1. In₂GaAlSe₆ [No. 187]: PBE formation energy -0.46 eV/atom
2. MoNiSi [No. 216]: PBE formation energy 0.02 eV/atom